Calculated properties

Compound & Space group & System & Functional & Remark & E_form [eV] \\
\hline
trigonal Y4CNS2 & P-3m1 & neutral vacancy on the carbon sublattice, 32-atom cell, chemical potentials of the pure elements & PBEsol & - & 1.5 \\
hexagonal tin molybdenum telluride SnMoTe4 & P-6m2 & neutral tellurium on the tin site, 24-atom cell, chemical potentials of the pure elements & rVV10 & doubtful & 0.6 \\
Zr2Se3Te & - & neutral vacancy on the tellurium sublattice in a sheet, 36-atom cell, chemical potentials of the pure elements & HSE06 & doubtful: it includes the strain energy of another functional's geometry & 2.4 \\
rhombohedral indium aluminum nitride InAl2N3 & R3 & neutral aluminum on the indium site (site 2 of 2), 24-atom cell, chemical potentials of the pure elements & HSE06 & doubtful: it includes the strain energy of another functional's geometry & -3.5 \\
orthorhombic barium manganese sulfide Ba2MnS3 & Pnma & neutral vacancy on the manganese sublattice, 48-atom cell, chemical potentials of the pure elements & r2SCAN & not the ground state & 3.5 \\
cubic iron germanide Fe11Ge5 & Pm-3m & neutral vacancy on the germanium sublattice (site 1 of 3), Ge-rich case, periodic cell with 32 atoms & PET-OMat-S (machine-learned potential) & - & 0.8 \\
Na2Nb2Se3S & P3m1 & neutral Na vacancy (next to 3 S and 3 Se), 32-atom cell, from the pure elements & MACE-MPA-0 (machine-learned potential) & - & 1.1 \\
hexagonal calcium carbide CaC6 & P63/mmc & neutral calcium self-interstitial, Ca-rich case, periodic cell with 42 atoms & SCAN+rVV10 & doubtful: it includes the strain energy of another functional's geometry & 0.5 \\